Task: estimate the HSE06 ΔSCF on r2SCAN+rVV10 geometries result for an O atom (in C6H20HfN3O3Zr; bonded to H, Hf and Zr) of the adsorbed product of the step Hf-O-H* + Zr(NMe2)4 → Hf-O-Zr(NMe2)3* + HNMe2 (earlier: HfCl4 binds at O-H and loses Cl as HCl, then H2O replaces the grafted group's Cl with OH, releasing HCl (three times)) on α-cristobalite SiO₂(101) surface with 4.9 single silanol groups per nm² (0.61 nm⁻² coverage) (remark: its lab check passed, but had no case like this; the product may have lower forms).
Answer: O 1s BE (vs. E_vac of the adsorbate-free surface, one-point calibration to experiment) 537.74 eV and O 1s binding energy shift relative to the substrate peak -0.21 eV

Q: What does r2SCAN ΔSCF on r2SCAN+rVV10 geometries give for an O atom (in C2H4O2; bonded to H and C) of reacted acetic acid (inserted into a surface Si-Si bond) on NH₂/H-terminated Si(100)-(2×1) (one of each per dimer, all NH₂ on the same side of the dimer row) (0.85 nm⁻² coverage) (remark: other products may be lower)?
A: The O 1s BE (vs. E_vac of the adsorbate-free surface, one-point calibration to experiment) is 536.87 eV.

Q: What does PBEsol ΔSCF on r2SCAN+rVV10 geometries give for an O atom (bonded to H and O, and to Ir of the surface) of intact adsorbed H2O2 on pristine Ir(111) (0.98 nm⁻² coverage) (remark: at best metastable, as a reacted form is lower)?
A: The O 1s core-level binding energy relative to E_F (calibrated against one experimental peak) is 533.13 eV.

Q: What does r2SCAN ΔSCF on r2SCAN+rVV10 geometries give for an O atom (bonded to 2 Si of the surface) of reacted RuO4 (split into O3Ru (on Ge and Si) and O (on Si)) on hydrogen-passivated Si₀.₅Ge₀.₅(100)-2×1 surface (one H on each dimer atom) (0.82 nm⁻² coverage) (remark: its lab check passed, but had no case like this; one random arrangement of the alloy; other products may be lower)?
A: The O 1s BE (vs. E_vac of the adsorbate-free surface, one-point calibration to experiment) is 535.80 eV.

Q: What does PBEsol ΔSCF on r2SCAN geometries give for an O atom (bonded to 4 Zr at 2.16 to 2.46 Å; 2.8 Å from the defect's centre; 4.4 Å into the monoclinic ZrO2(010) from the electrode's outer plane) at Cl on O's site (2.1 Å into the monoclinic ZrO2(010) from the electrode's outer plane) in a stack of O-enriched TiN(001)/monoclinic ZrO₂(010)/TiN(001) heterostructure (O excess of 5.5 nm⁻²) (remark: atoms' shifts narrowly missed their lab check; one small model of the interface; the oxide's binding energies are probably too high)?
A: The O 1s core-level binding energy referenced to E_F and calibrated against one experimental peak is 530.63 eV.

Task: estimate the HSE06 ΔSCF on r2SCAN+rVV10 geometries result for a surface O atom (bonded to H and 2 Al, and to B of the adsorbate; donating 2 H bonds to O; 0.2 Å above the adsorbate-free surface's top heavy atom) beside intact adsorbed BF3 on hydroxyl-terminated α-Al₂O₃(0001) at a bridging OH coverage of 15.3 nm⁻² (0.73 nm⁻² coverage) (remark: its lab check passed, but had no case like this).
Answer: O 1s BE (vs. E_vac of the adsorbate-free surface, one-point calibration to experiment) 537.19 eV and O 1s binding energy shift relative to the substrate peak 3.03 eV

Q: What does HSE06 ΔSCF on r2SCAN+rVV10 geometries give for a surface O atom (bonded to Ga, In and Zn; 2.5 Å below the adsorbate-free surface's top heavy atom) beside reacted ZnMe2 (split into CH3Zn (on O) and CH3 (on In)) on InGaZnO₄ (amorphous, bare surface) (0.86 nm⁻² coverage) (remark: its lab check passed, but had no case like this; one small patch, and a learned potential made the glass; other products may be lower)?
A: The O 1s BE (vs. E_vac of the adsorbate-free surface, one-point calibration to experiment) is 536.03 eV and the O 1s binding energy shift relative to the substrate peak is -0.02 eV.

Task: estimate the HSE06 ΔSCF on r2SCAN+rVV10 geometries result for an O atom (in CO2; bonded to C; accepting an H bond from O) of reacted CO2 (turned into CHO3 (with OH from the slab, on Hf)) on a-HfO₂ with OH coverage of 6.7 nm⁻² (0.84 nm⁻² coverage) (remark: its lab check passed, but had no case like this; one small patch, and a learned potential made the glass; other products may be lower).
Answer: O 1s BE (vs. E_vac of the adsorbate-free surface, one-point calibration to experiment) 535.87 eV and O 1s binding energy shift relative to the substrate peak 1.52 eV

Task: estimate the HSE06 ΔSCF on r2SCAN+rVV10 geometries result for a surface O atom (bonded to Zr, and to Hf of the adsorbate; accepting an H bond from O; 0.4 Å above the adsorbate-free surface's top heavy atom) beside the adsorbed product of the step O-H* + Hf(NEtMe)4 → O-Hf(NEtMe)3* + HNEtMe on ZrO₂(-111) (monoclinic, hydroxylated, bridging OH at 4.5 nm⁻²) (0.75 nm⁻² coverage) (remark: its lab check passed, but had no case like this; the product may have lower forms).
Answer: O 1s BE (vs. E_vac of the adsorbate-free surface, one-point calibration to experiment) 534.37 eV and O 1s binding energy shift relative to the substrate peak -0.26 eV

Q: What does RPBE ΔSCF on r2SCAN+rVV10 geometries give for a surface O atom (bonded to 3 Mo, and to Al of the adsorbate; 0.2 Å above the adsorbate-free surface's top heavy atom; one of 2 alike) beside reacted AlCl3 (split into AlCl2 (on O) and Cl (on Mo)) on Mo(110)-(2×1) with 0.5 ML of O in threefold hollow sites (0.89 nm⁻² coverage) (remark: its lab check passed, but had no case like this; other products may be lower)?
A: The O 1s core-level binding energy relative to E_F (calibrated against one experimental peak) is 530.96 eV.

Q: What does PBEsol ΔSCF on r2SCAN+rVV10 geometries give for a surface O atom (bonded to 3 Zn, and to Mo of the adsorbate; 0.1 Å above the adsorbate-free surface's top heavy atom; O-Zn 2.00 to 2.10 Å, O-adsorbate Mo 2.10 Å) beside the adsorbed product of the step MoO2Cl2 → MoO2Cl* + Cl* on clean (10-10) surface of wurtzite ZnO (0.75 nm⁻² coverage) (remark: its lab check passed, but had no case like this; the product may have lower forms)?
A: The O 1s BE (vs. E_vac of the adsorbate-free surface, one-point calibration to experiment) is 535.93 eV and the O 1s binding energy shift relative to the substrate peak is 0.32 eV.

Task: estimate the RPBE ΔSCF on r2SCAN+rVV10 geometries result for an O atom (bonded to C; one of 3 alike) of intact adsorbed W(CO)6 on Ru(0001) with one hcp-bound O atom per four top-layer Ru atoms (2×2 periodicity) (0.99 nm⁻² coverage) (remark: its lab check passed, but had no case like this; at best metastable, as a reacted form is lower).
Answer: O 1s core-level binding energy relative to E_F (calibrated against one experimental peak) 532.80 eV